When monoclinic C₂N₂O₆S₂ in C2/c (pressure: 3 GPa) is calculated with r²SCAN+rVV10 (remark: doubtful), the orientationally averaged effective hole mass (harmonic average) is 5.908 m0.
We ran PBEsol+D3(BJ) on Ag3CuS2 in I41/a (remark: doubtful) and found that its orientationally averaged effective hole mass (harmonic average) is 0.648 m0.
When rhombohedral MoAg₂LiO₃F₃ in R3 is calculated with r²SCAN (remark: doubtful), the orientationally averaged effective hole mass (harmonic average) is 5.825 m0.
We ran GLLB-SC on vacancy-ordered double perovskite cesium chloroplatinate (+1.6% axial strain along [110] at fixed cross-section) (remark: doubtful) and found that its orientationally averaged effective hole mass (harmonic average) is 4.527 m0.
We ran GGA-PBEsol on Sr3Al3Si2NbO14 in P321 (remark: doubtful) and found that its orientationally averaged effective hole mass (harmonic average) is 2.866 m0.
We ran r²SCAN on tetragonal Zn₂Hg₂SeTe₃ in P4̄m2 (remark: doubtful: the gap is so narrow that the bands may be inverted) and found that its orientationally averaged effective hole mass (harmonic average) is 0.064 m0.
When SOCl2 in P21/c (at 4 GPa) is calculated with r²SCAN+D3(BJ) (remark: doubtful), the orientationally averaged effective hole mass (harmonic average) is 2.643 m0.
When tetragonal Sc₂Sr₂O₅ in P4/mmm is calculated with LDA, the orientationally averaged effective hole mass (harmonic average) is 1.162 m0.
When cotunnite (PbCl2) in Pnma (+0.75% shear strain between [010] and [100]) is calculated with r²SCAN, the orientationally averaged effective hole mass (harmonic average) is 1.912 m0, the strain energy E_s is 0.108 meV/atom and the shear stress component is 0.171 GPa.
When hexagonal RhBa₃C₃N₃ in P6₃/m (-0.8% axial strain in the [112̄0] direction) is calculated with GGA-PBEsol, the orientationally averaged effective hole mass (harmonic average) is 1.285 m0, the strain energy E_s is 0.314 meV/atom and the uniaxial stress σ (positive in tension) is -0.448 GPa.
When triclinic C₁₀H₁₂As₂O₈S₂ in P1̄ is calculated with LDA (remark: doubtful), the orientationally averaged effective hole mass (harmonic average) is 2.260 m0.
When orthorhombic lead(II,IV) oxide (Pb₃O₄) in Pbam is calculated with GGA-PBEsol, the orientationally averaged effective hole mass (harmonic average) is 0.429 m0.
When trigonal MgSr₂H₆ in P3̄m1 (-1% axial strain in the [112̄0] direction) is calculated with mBEEF (remark: doubtful), the orientationally averaged effective hole mass (harmonic average) is 0.902 m0.
We ran GLLB-SC on triclinic SnBe₂GePAs₃ in P1 and found that its orientationally averaged effective hole mass (harmonic average) is 0.206 m0.
When tetragonal NbTlNa₂O₄ in I4̄2m (under biaxial strain of +2% in the (110) plane) is calculated with LDA, the orientationally averaged effective hole mass (harmonic average) is 2.097 m0, the strain energy E_s is 1.822 meV/atom and the mean in-plane stress σ_∥ (positive = tensile) is 0.931 GPa.
When orthorhombic sulphur (S) in Pnnm (pressure: 1.5 GPa) is calculated with r²SCAN+D3(BJ), the orientationally averaged effective hole mass (harmonic average) is 0.964 m0.
We ran r²SCAN+D3(BJ) on triclinic C₂₂H₃₂Se₄ in P1̄ and found that its orientationally averaged effective hole mass (harmonic average) is 1.587 m0, its Hill-averaged shear modulus G_H is 4.36 GPa, its VRH-averaged elastic modulus E is 11.56 GPa and its Poisson's ratio from the Hill-averaged bulk and shear moduli is 0.326.
We ran r²SCAN on rhombohedral Mg₂Cd₃SSe₄ in R3m and found that its orientationally averaged effective hole mass (harmonic average) is 0.427 m0.
We ran GGA-PBEsol on monoclinic BaSeCl in C2/m (remark: doubtful) and found that its orientationally averaged effective hole mass (harmonic average) is 1.339 m0.
When rhombohedral CIN in R3m (pressure: 2 GPa) is calculated with MN15-L, the orientationally averaged effective hole mass (harmonic average) is 2.113 m0.
When rhombohedral ZnK₂Rb₂P₂ in R3̄m is calculated with r²SCAN (remark: doubtful), the orientationally averaged effective hole mass (harmonic average) is 2.295 m0.
We ran vdW-DF-cx on rhombohedral Sb₄SSe₃Te₂ in R3m and found that its orientationally averaged effective hole mass (harmonic average) is 0.697 m0.
When trigonal GaInB₂N₄ in P3m1 is calculated with LDA, the orientationally averaged effective hole mass (harmonic average) is 0.574 m0, the Hill-averaged shear modulus G_H is 79.81 GPa, the VRH-averaged elastic modulus E is 214.5 GPa, the elastic tensor component C11 is 289.6 GPa and the elastic tensor component C12 is 201.2 GPa.
When rhombohedral MnB₂GeO₆ in R3̄ (in the ferromagnetic phase) is calculated with r²SCAN+rVV10 (remark: doubtful), the orientationally averaged effective hole mass (harmonic average) is 3.373 m0.